adsorbate-free Ir(111), C atom (in C2H5N; bonded to 3 H and N) of the adsorbed product of the step NMe2* → MeN=CH2* + H* (earlier: NMe2 is adsorbed alone), areal coverage of 0.98 per square nanometer by r2SCAN ΔSCF on r2SCAN+rVV10 geometries (remark: not checked against measurements; the product may have lower forms) → core-level C 1s binding-energy shift (relative to C bonded to 3 H and N in gaseous HNMe2, after adding the adsorbate-free surface's work function) -0.93 eV, initial-state part of the C 1s shift (relative to C bonded to 3 H and N in gaseous HNMe2, after adding the adsorbate-free surface's work function) 1.71 eV, final-state (screening) part of the C 1s shift (relative to C bonded to 3 H and N in gaseous HNMe2, after adding the adsorbate-free surface's work function) -2.64 eV
4H-SiC(0001), with one H on each top Si atom, band of the Si-H stretch of SiH bonded to three C (5 modes per cell) at the reacting site before the step Si-H* + Hf(NMe2)4 → Si-Hf(NMe2)3* + HNMe2, 1.0 nm² cell by rev-vdW-DF2 → avg. bond length (stretching bonds) 1.502 angstrom
In-Zn-O in the amorphous phase (In:Zn at. ratio 1:2), O atom (bonded to 1 In and 3 Zn; 3.70 Å from the defect) at interstitial H (charge -1; as a hydroxyl; nearest metals Zn at 2.5 Å, Zn at 2.7 Å, In at 2.8 Å, Zn at 2.8 Å and In at 3.1 Å) by LAK on r2SCAN geometries (remark: such values missed their lab check; a learned potential made the glass; it may ionize in a larger cell; metals trap two of the electrons, and in HSE06 such forms are almost never as stable as charge +1; includes a lasting rearrangement of the glass; the sign means little, as η is near 1) → ¹⁷O quadrupolar coupling constant C_Q 2.64 MHz
the reaction Zr(N(CH3)2)4(g) + 2/3 Si3H8(g) → ZrSi2(s) + 4 CH3NCH2(g) + 14/3 H2(g) by optB88-vdW//rev-vdW-DF2 (remark: this method missed its lab check, putting depositions too far uphill) → electronic contribution to the reaction energy 4.41 eV, reaction Gibbs energy at 200 °C with all gaseous species at partial pressures of 1 bar -0.51 eV, reaction Gibbs energy at 300 °C with all gaseous species at partial pressures of 1 bar -1.37 eV, reaction Gibbs energy at 400 °C with all gaseous species at partial pressures of 1 bar -2.25 eV